DFT results

Q: What does DFT (LDA) give for anatase TiO2 ((100) film at -2% biaxial strain, space group Imma, the ideal anatase cell's axes) (remark: not checked against measurements)?
A: The unit cell parameter a is 3.803 Å, the b-axis lattice constant is 3.667 Å, the length of lattice vector c is 9.272 Å and the V/f.u. is 32.33 Å^3.

Task: estimate the DD-PBE0 on HSE06 geometries result for a substitutional chlorine impurity (ClC) in diamond (carbon) (charge -1, spin 1, about C2v symmetry, nucleus: C with 4 C at 1.53 to 1.55 Å, 2.33 Å from the atom with the most spin, mean of 4 alike).
Answer: isotropic HFCC for ¹³C 18.4 MHz, axial component b of the carbon-13 hyperfine tensor (A∥ = a + 2b) 1.42 MHz and integrated spin magnetization in the atom's Voronoi volume 0.029 electrons

Task: estimate the r²SCAN+rVV10//rev-vdW-DF2 result for Br-covered Mo(321) surface (atomic Br adlayer) (1.11 nm² of surface per periodic cell) (remark: a forced packing, past saturation).
Answer: average formation energy per adsorbate at a coverage of 12.6 nm⁻², relative to gas-phase Br2 -1.79 eV

Task: estimate the transition-state theory on rev-vdW-DF2//r²SCAN+rVV10 result for the reaction SiH2Cl2 → SiH2Cl* + Cl* (dissociative adsorption) on clean Cu(111) (cell cross-section 0.88 nm² parallel to the surface) (remark: r2SCAN+rVV10 missed its lab check on barriers).
Answer: log10 of the gas-surface reaction rate in s⁻¹ per free site at a reactant gas pressure of 1 Torr and 100 °C 0.3, log10 of the gas-surface reaction rate in s⁻¹ per free site at a reactant gas pressure of 1 Torr and 200 °C 0.5, log10 of the gas-surface reaction rate in s⁻¹ per free site at a reactant gas pressure of 1 Torr and 300 °C 0.6, log10 of the gas-surface reaction rate in s⁻¹ per free site at a reactant gas pressure of 1 Torr and 400 °C 0.8, log10 k (s⁻¹) for barrier crossing from the adsorbed state, 100 °C 6.7 and log10 k (s⁻¹) for barrier crossing from the adsorbed state, 200 °C 8.0

Task: estimate the B2GP-PLYP-D3(BJ)//ωB97X-D3(BJ) result for gaseous GeH2(PH3) (name: dihydrido(phosphine)germanium) (remark: not checked against measurements).
Answer: IP_vert 8.23 eV, IE_ad 7.51 eV, AEA (anion consists of loosely bound fragments) 0.28 eV and anion VDE (anion is a weakly bound complex of fragments) 1.11 eV

Task: estimate the optB88-vdW//rev-vdW-DF2 result for an adlayer of atomic Ta on N-terminated ε-TaN(10-11) (1.12 nm² cell) (remark: not checked against measurements).
Answer: integral formation energy per adsorbate at 0.9 nm⁻², Ta(s) reference 1.56 eV and integral formation energy per adsorbate at 14.3 nm⁻², Ta(s) reference 0.42 eV

Task: estimate the HSE06 on r²SCAN geometries result for an O atom (bonded to 1 In and 3 Zn at 1.90 to 2.17 Å) in amorphous InGaZnO4 generated with a cooling rate of 3 K/ps (undefected host, quenched structure no. 4) (remark: such values missed their lab check; a learned potential made the glass).
Answer: ¹⁷O QCC (C_Q) -1.07 MHz

Task: estimate the DD-RSH-CAM result for a palladium interstitial defect (Pd_i) in alpha-germanium monotelluride (remark: a lower state may be missing; a further charge may be stable; this method missed its lab check).
Answer: only stable charge state 0.00 e

Task: estimate the DFT (LDA) result for monoclinic (P21/c) ZrO2 with La on 6.25% of the cation sites and Ta on 6.25% of the cation sites (clamped to the polar phase's (001) plane at 0% biaxial strain, in its own lowest orientation, one quasi-random Zr28La2Ta2O64 cell) (remark: not checked against measurements).
Answer: smallest pseudocubic lattice constant 5.052 Å, intermediate pseudocubic lattice parameter 5.230 Å and largest pseudocubic lattice parameter 5.247 Å

Q: What does r²SCAN+rVV10 give for free-OH-terminated a-SiO2 with 5.5 HF/nm² adsorbed (rearranged structure) (simulation cell with a 1.45 nm² cross-section parallel to the surface) (remark: a rebuilt layer, which a real surface needn't reach; from a provisional projection; one patch of a glass that a learned potential made)?
A: The mean ICOHP of the intact O–Si back bonds before modification, for surface O bonded to 1 H of the added atoms is -8.36 eV and the avg. ICOHP (O–Si back bonds, intact), after modification, surface O bound to 1 added H is -9.25 eV.

Q: What does ωB97M-V//ωB97X-D3(BJ) give for gaseous CF3CH=CF2 (name: 1,1,3,3,3-pentafluoropropene) (remark: not checked against measurements)?
A: The vertical detachment energy (VDE) of the anion is 1.65 eV.

Q: What does r²SCAN + T-matrix give for a fluorine interstitial defect (F_i) in zincblende gallium(III) arsenide [No. 216] (charge state -1) (remark: not checked against measurements; the defect's scattering is probably a little low; a weak resonance can come from the cell's size)?
A: The phonon-scattering resonance frequency f_res is 1.1 THz.

Q: What does r²SCAN+rVV10//rev-vdW-DF2 give for the dissociation of adsorbed NiF2 into adsorbed NiF and F on the Ni/Si-terminated NiSi(111) surface (remark: this method puts whole depositions too far uphill; a bond is so stretched that an adsorbate may be little more than its pieces)?
A: The reaction energy relative to isolated adsorbed species, without coadsorbate interactions is -1.19 eV.

Q: What does PBEsol on HSE06 geometries give for the mean line of the regular O atoms inside the amorphous SiO2 in a stack of amorphous SiO2 on rutile SnO2(101) (remark: one small model of the interface)?
A: The standard deviation of the site-resolved initial-state O 1s XPS shifts is 0.15 eV.

Task: estimate the HSE06 ΔSCF on r²SCAN+rVV10 geometries result for a surface Si atom (bonded to 3 Si, and to Cl of the adsorbate; 1.6 Å below the adsorbate-free surface's top heavy atom) beside reacted SiHCl3 (split into Cl2H2OSi (with OH from the slab, with no bond to the surface) and Cl (on Si)) on Si(100)-(2×1), with one OH and one H on each dimer, and every OH on the same side of the row (coverage 0.85 per nm²) (remark: its lab check passed, but had no case like this; other products may be lower).
Answer: Si 2p3/2 core-electron binding energy (CEBE) from the adsorbate-free substrate's vacuum level on a scale anchored to one measured line 104.73 eV and Si 2p3/2 core-level shift with respect to the substrate line 1.05 eV

Q: What does PBEsol at r²SCAN's lattice give for Sc on Zr's site next to interstitial H in monoclinic ZrO2 [P21/c] (charge 0, C1 symmetry, local vibrational mode: the 2nd highest of 3, a bend or wag of H across its bond to O)?
A: The wave number within the harmonic approximation is 946 1/cm.

Q: What does ωB97M-V//ωB97X-D3(BJ) give for the gas-phase dissociative electron attachment e⁻ + GeEt → Ge + C2H5⁻ (remark: not checked against measurements; an atom's spin-orbit lowering may be too small)?
A: The thermochemical threshold E_th(0 K) is 2.67 eV.

Task: estimate the r²SCAN+rVV10 result for wurtzite-type Al0.75Sc0.25N with lutetium substituted on 12.5% of the cation sites (fully relaxed Al30Sc12Lu6N48 supercell, one special quasi-random structure) (remark: this method missed its lab check).
Answer: ε_∞ perpendicular to c 5.07 and ion-clamped dielectric constant parallel to c 5.33

Task: estimate the rev-vdW-DF2 result for the reaction SiCl3F* → SiCl2F* + Cl* on Si-terminated Mo3Si(110) (remark: this method missed its lab check; DFT didn't follow the whole path).
Answer: transition-state energy relative to the adsorbed reactant 0.21 eV and TS energy vs. gas-phase reactant -0.20 eV

Task: estimate the r²SCAN+rVV10 result for the reaction N-H* + Hf(NEtMe)4 → N-Hf(NEtMe)3* + HNEtMe (first ligand exchange) on β-Si3N4(0001) with 6.0 NH2 and 6.0 NH per nm² (1.50 nm² cell).
Answer: TS distance between the H and N atoms that become bonded 1.28 Å, TS distance between the Hf and N atoms that become bonded 2.39 Å, R(N-H) in the transition-state geometry, bond broken 1.34 Å, R(Hf-N) in the transition-state geometry, bond broken 2.22 Å and lower bound on the size of the imaginary frequency along the reaction coordinate at the TS 1232 1/cm

Task: estimate the B3LYP-D4/C-PCM result for the first transition state in the aqueous cleavage of the Si-N bond of Si(OSiH3)2(OH)-NHSiH3 (a cluster model of silicon oxynitride) by water (3 further explicit waters, in pure water, associative path; at this point: Si-O forms).
Answer: r(Si–N_leaving) 1.727 Å, imaginary frequency magnitude 92 1/cm, length of the forming Si–O bond 2.272 Å and angle between the forming bond and the leaving-group bond 82 °

Q: What does r²SCAN + transition-state theory with r²SCAN vibrations give for Al8Mo3 [No. 12] (stoichiometric compound, cell setting with β = 101°) (remark: this method missed its lab check on diffusion in compounds; a lower path may exist)?
A: The activation energy for net-transport (not tracer) diffusion of Al along the a axis at 300 °C is 3.29 eV, the log₁₀ of the a-axis Al diffusivity for net mass transport (not the tracer diffusivity) in cm²/s at 100 °C is -45.0, the log₁₀ of the a-axis Al diffusivity for net mass transport (not the tracer diffusivity) in cm²/s at 300 °C is -29.5, the log₁₀ of the a-axis Al diffusivity for net mass transport (not the tracer diffusivity) in cm²/s at 400 °C is -25.2, the pre-exponential term D_0 of Al diffusion along [100] (net transport, not tracer) is 0.2 cm²/s and the activation volume for net-transport (non-tracer) diffusion of Al along the a axis is 0.85 atomic volumes.

Task: estimate the DFT (PBEsol) result for migration of the oxygen interstitial in cubic zirconium mononitride (path: the lowest for long-range travel) (remark: not checked against measurements).
Answer: lowest principal component of the activation elastic dipole tensor, transition state minus the orientation average of the ground state (positive if the crystal expands) -18.9 eV, intermediate principal value of the saddle-point elastic dipole tensor relative to the orientation-averaged ground state (positive = expansive) 13.5 eV and max. principal value of the migration dipole tensor, transition state minus orientational average of the ground state (> 0 for expansion) 20.9 eV

Q: What does r²SCAN+rVV10 give for H2O adsorbed on a full inhibitor layer of ethanol (bound by EtOH + OH* → C2H5O* + H2O; 5.4 per nm²) on amorphous Al2O3 with 7.2 OH per nm² (1.11 nm² cell) (remark: this method missed its lab check on layers' densities and losses; one patch of a glass that a learned potential made; the reference surface relaxed to a lower form; the slab has a lower form)?
A: The non-dissociative adsorption energy (negative if bound) is -0.86 eV.

Q: What does RPBE//rev-vdW-DF2 give for chain-C6 adsorbed on Rh(111) (chain-C6: a chain of bare carbon atoms) (remark: the same calculation in rev-vdW-DF2 missed its lab check)?
A: The reaction energy of formation from gaseous CH4 and gaseous H2 is 12.00 eV.

Q: What does PBE0-D3(BJ)//ωB97X-D3(BJ) give for the gas-phase dissociative ionization e⁻ + Cu(CO)3 → Cu(CO)2⁺ + CO + 2 e⁻ (remark: not checked against measurements)?
A: The thermochemical threshold E_th(0 K) is 7.23 eV.

Q: What does hybrid DFT (HSE06) give for P on Ge's site in alpha-quartz GeO2 [P3121] (in its lowest form at each charge) (remark: not checked against measurements)?
A: The ΔE_form at ε_vol = -1.5% (hydrostatic), q = +1, E_F at VBM is -41 meV, the ΔE_form at ε_vol = +1.5% (hydrostatic), q = +1, E_F at VBM is 42 meV, the ΔE_form (-2% biaxial strain, (001) plane, q = +1, E_F at VBM) is -60 meV, the ΔE_form (+2% biaxial strain, (001) plane, q = +1, E_F at VBM) is 88 meV, the formation enthalpy change of the defect in charge state +1 with uniaxial loading along [100] to -1% strain, preferred orientation, Fermi energy at the valence-band edge is -22 meV and the formation enthalpy change of the defect in charge state +1 with uniaxial loading along [100] to +1% strain, preferred orientation, Fermi energy at the valence-band edge is 2 meV.

Q: What does rev-vdW-DF2 give for the dinickel silicide (102) surface [No. 62] (outer planes as cut: Si/Ni/Ni/Ni2 at depths of 0.0/0.2/0.7/1.1 Å, axes: 5.0 × 3.7 × 7.0 Å) (remark: not checked against measurements)?
A: The electron work function is 5.06 eV.
Experimentally, Ni2Si (Pnma) has a work function of 4.94 eV.

Q: What does r²SCAN+rVV10 give for Mg/Ta co-substituted rutile TiO2 (4 Mg and 8 Ta per 12 f.u., each replacing one Ti) (minimum-energy configuration among those sampled, fully optimized, P42/mnm symmetry, axes as in undistorted rutile, ordered a ≤ b) (remark: not checked against measurements)?
A: The unit cell parameter a is 4.709 Å, the b-axis lattice constant is 4.709 Å, the length of lattice vector c is 3.058 Å and the V/f.u. is 33.91 Å^3.

Task: estimate the DFT (PBEsol) result for randomly placed interstitial O atoms in Ta [Im-3m] (3.0 per 100 lattice sites).
Answer: density 17.0 g/cm^3 and relative volume difference from the pristine crystal with the same number of sites (uncertain by 0.5 percentage points or more) 1.1 %

Task: estimate the hybrid DFT (HSE06) result for O interstitial in amorphous Ga-Zn-O (Ga:Zn = 1:5) (site forming a peroxide in charge state 0, one O bonded to Ga (1.94 Å) and two Zn (2.05 and 2.23 Å), the other to two Zn (1.97 and 2.14 Å)) (remark: a learned potential made the glass; not checked against measurements, and a related check on crystals missed; a single hole may be bound too weakly; one site in one model; a lower form of another sort isn't counted).
Answer: effective two-electron correlation energy (U_eff) -0.69 eV

Q: What does r²SCAN with semicore states give for an O atom (bonded to 1 In, 1 Ga and 2 Zn at 1.87 to 2.33 Å) in amorphous oxide with a metal composition of In:Ga:Zn = 2:2:1 (undefected host, quenched structure no. 6) (remark: such values missed their lab check; a learned potential made the glass)?
A: The ¹⁷O QCC (C_Q) is 4.07 MHz.